crystal  symmetry  case  functional  result
Zn3Ti9CN2  P-3m1, no. 164  -  r2SCAN  near-Fermi-level density of states (DOS, window half-width ≈ 0.4 eV) 0.625 states/eV per atom
Cr3Pd7  C2/m  spins ferromagnetic  OFR2  near-Fermi-level density of states (DOS, window half-width ≈ 0.4 eV) 1.114 states/eV per atom; spin polarization around the Fermi energy 59.25 %; maximum local spin moment 3.309 μ_B
AlIn5N3As3  P3m1, no. 156  under +3% shear between [0001] and [11-20]  PBEsol  near-Fermi-level density of states (DOS, window half-width ≈ 0.4 eV) 0.112 states/eV per atom; strain energy 1.372 meV/atom; shear stress component 0.720 GPa
Co10VTa5  Immm, no. 71  (001) biaxial strain, ε∥ = +3%, ε⊥ = 0  PBEsol  near-Fermi-level density of states (DOS, window half-width ≈ 0.4 eV) 0.996 states/eV per atom; spin polarization around the Fermi energy 4.97 %; maximum local spin moment 0.729 μ_B; mean biaxial stress (tension positive) 14.55 GPa